Simulation summary

When Os3NiSb3As5 (space group Pm) ((001) plane strained biaxially by -1%) is calculated with r2SCAN meta-GGA (remark: doubtful), the N(E) within ~0.4 eV of EF is 0.250 states/eV per atom.
We ran WC on cobalt pentlandite (Co9S8) ((001) plane strained biaxially by -2%) and found that its N(E) within ~0.4 eV of EF is 0.399 states/eV per atom.
We ran DFT-LDA on ordered CuZnAs0.25P0.75 (space group P-43m) ((001) plane strained biaxially by +3%) and found that its N(E) within ~0.4 eV of EF is 0.109 states/eV per atom and its direction-averaged in-plane stress σip (positive for tension) is 2.649 GPa.
We ran r2SCAN meta-GGA on YMn3Hf3Ge6 (space group P6mm) (remark: doubtful: it relaxed to a cell whose proportions differ from the given one's by over 8%) and found that its N(E) within ~0.4 eV of EF is 0.499 states/eV per atom, its spin polarization around the Fermi energy is -3.92 % and its maximum site-projected spin moment is 3.618 μB.
When W3NbSi8 (space group C2/m) is calculated with DFT (PBEsol), the N(E) within ~0.4 eV of EF is 0.223 states/eV per atom.
When WMo2ReS8 (space group P-6m2) ((0001) plane strained biaxially by +2.4%) is calculated with GFN1-xTB (tight binding) (remark: doubtful: it relaxed to a cell whose proportions differ from the given one's by over 8%), the N(E) within ~0.4 eV of EF is 0.201 states/eV per atom, the ΔE vs. the undeformed cell is 12.19 meV atom⁻¹ and the direction-averaged in-plane stress σip (positive for tension) is 4.518 GPa.
When ScTaNi2Ga2 (space group Pmc21) (on the lattice of ScTaPt2Ga2) is calculated with DFT (PBEsol), the N(E) within ~0.4 eV of EF is 0.787 states/eV per atom.
When Sb16Te3 (space group R-3m) ((0001) in-plane biaxial strain of +3%, no out-of-plane cell relaxation) is calculated with DFT-LDA, the N(E) within ~0.4 eV of EF is 0.201 states/eV per atom.
When CoAl2 (space group P-3m1) (ferromagnetically ordered) is calculated with r2SCAN meta-GGA, the N(E) within ~0.4 eV of EF is 0.484 states/eV per atom, the spin polarization around the Fermi energy is -28.86 % and the maximum site-projected spin moment is 1.077 μB.
We ran r2SCAN meta-GGA on WGeSi (space group Cm) (uniaxially strained by -4.5% along [010], zero transverse strain) and found that its N(E) within ~0.4 eV of EF is 0.172 states/eV per atom, its ΔE vs. the undeformed cell is 40.28 meV atom⁻¹ and its uniaxial normal stress (compression negative) is -20.57 GPa.
We ran DFT (PBEsol) on RuCo2NiSi8 (space group P4/mmm) (at 6 GPa) and found that its N(E) within ~0.4 eV of EF is 0.339 states/eV per atom.
We ran DFT (PBEsol) on NiVTe4 (space group P21/m) and found that its N(E) within ~0.4 eV of EF is 0.608 states/eV per atom.
We ran GFN1-xTB (tight binding) on TaWMo2S8 (space group P-6m2) and found that its N(E) within ~0.4 eV of EF is 0.240 states/eV per atom, its isotropic shear modulus μ (Hill approximation) is 26.22 GPa, its E_VRH is 68.39 GPa, its C11 is 163.0 GPa, its C12 is 44.47 GPa and its C13 is 13.18 GPa.
We ran vdW-DF2 on Mo5B2Si (space group I4/mcm) (P = 10 GPa) and found that its N(E) within ~0.4 eV of EF is 0.616 states/eV per atom.
When MnFe2Pt2Pd7 (space group Pmm2) is calculated with DFT (PBEsol), the N(E) within ~0.4 eV of EF is 0.954 states/eV per atom, the spin polarization around the Fermi energy is -26.98 % and the maximum site-projected spin moment is 3.810 μB.
When Cr2NiO3 (space group P-3m1) is calculated with r2SCAN meta-GGA, the N(E) within ~0.4 eV of EF is 0.685 states/eV per atom and the maximum site-projected spin moment is 2.957 μB.